With r²SCAN shifted to the HSE06 gap, we obtain for Na9LaSi4S12 (C2) a refractive index at 589 nm normal to the bc plane of 2.08, an index of refraction along c at a wavelength of 589 nm of 2.18 and a refractive index for 589 nm light polarised parallel to the b-axis of 2.18.

Calculations on SiH$_2$ (P2$_1$/m) with r²SCAN+rVV10 shifted to the HSE06 gap yield a refractive index at 589 nm in a direction 34° from the a axis of 1.89, a refractive index n for 589 nm light polarised at 41° to the c axis of 2.04 and a refractive index for 589 nm light polarised parallel to the b-axis of 2.05.

Calculations on KTl$_4$I$_5$ (Immm) with r²SCAN+rVV10 shifted to the HSE06 gap yield a RI at 589 nm (along a) of 2.40, a refractive index for 589 nm light polarised parallel to the b-axis of 2.44 and an index of refraction along c at a wavelength of 589 nm of 2.40.

With r²SCAN+rVV10 shifted to the HSE06 gap, we obtain for orthorhombic K2AgAlAs2 (Ibam) a RI at 589 nm (along a) of 3.33, a refractive index for 589 nm light polarised parallel to the b-axis of 3.13 and an index of refraction along c at a wavelength of 589 nm of 3.34.

With r²SCAN+rVV10 shifted to the HSE06 gap, we obtain for C$_7$H$_7$CuINO$_2$ (P2$_1$/c) a refractive index at 589 nm in a direction 21° from the a axis of 1.88, a refractive index n for 589 nm light polarised at 19° to the c axis of 2.05 and a refractive index for 589 nm light polarised parallel to the b-axis of 2.11.

Calculations on Na2Co(SeO4)2 (P-1) with r²SCAN+U shifted to the HSE06 gap yield a refractive index n for 589 nm light polarised at 32° to the c axis of 1.65, a refractive index at 589 nm in a direction 48° from the a axis of 1.72 and a principal refractive index at 589 nm (36° from b) of 1.76.

With r²SCAN shifted to the HSE06 gap, we obtain for Ba$_7$H$_{12}$F$_2$ (P$\bar{6}$) a n$_o$(589 nm) of 1.95 and an index of refraction along c at a wavelength of 589 nm of 1.90.

With r²SCAN+rVV10 shifted to the HSE06 gap, we obtain for Ca$_6$Bi$_2$AsP (P2$_1$/c) a refractive index n for 589 nm light polarised almost normal to the a–b plane of 4.01, a refractive index at 589 nm in a direction 7° from the a axis of 4.09 and a refractive index for 589 nm light polarised parallel to the b-axis of 4.22.

With r²SCAN shifted to the HSE06 gap, we obtain for Li$_4$Sc$_3$SbS$_8$ (R$\bar{3}$m) a n$_o$(589 nm) of 3.05 and an index of refraction along c at a wavelength of 589 nm of 2.65.

Calculations on LuNpO$_4$ (P4/mmm) with r²SCAN shifted to the HSE06 gap yield a n$_o$(589 nm) of 2.80 and an index of refraction along c at a wavelength of 589 nm of 2.29.

With r²SCAN+rVV10 shifted to the HSE06 gap, we obtain for C$_5$H$_{11}$NO (P2$_1$/c) a refractive index nearly perpendicular to (100) at a wavelength of 589 nm of 1.53, a refractive index for 589 nm light polarised parallel to the b-axis of 1.55 and a refractive index n for 589 nm light polarised at 6° to the c axis of 1.63.

With r²SCAN+rVV10 shifted to the HSE06 gap, we obtain for Ba2CrTaSe6 (C2/m) a refractive index for 589 nm light polarised parallel to the b-axis of 3.38, a refractive index at 589 nm in a direction 4° from the a axis of 3.92 and a refractive index n for 589 nm light polarised almost normal to the a–b plane of 4.46.

With r²SCAN+rVV10 shifted to the HSE06 gap, we obtain for CsK$_2$CaBr$_5$ (Immm) a RI at 589 nm (along a) of 1.69, a refractive index for 589 nm light polarised parallel to the b-axis of 1.67 and an index of refraction along c at a wavelength of 589 nm of 1.68.

Calculations on TlCrSnS4 (Pm) with r²SCAN+rVV10 shifted to the HSE06 gap yield a refractive index at 589 nm in a direction 51° from the a axis of 2.98, a refractive index n for 589 nm light polarised at 35° to the c axis of 3.14 and a refractive index for 589 nm light polarised parallel to the b-axis of 3.14.

With r²SCAN+rVV10 shifted to the HSE06 gap, we obtain for FeN2F2 (C2/m) a refractive index at 589 nm in a direction 29° from the a axis of 1.44, a principal refractive index at 589 nm (24° from b) of 1.45 and a refractive index n for 589 nm light polarised at 7° to the c axis of 1.55.

Calculations on Fr$_2$Cu$_2$HfSe$_4$ (C222) with r²SCAN+rVV10 shifted to the HSE06 gap yield a RI at 589 nm (along a) of 2.51, a refractive index for 589 nm light polarised parallel to the b-axis of 2.37 and an index of refraction along c at a wavelength of 589 nm of 2.51.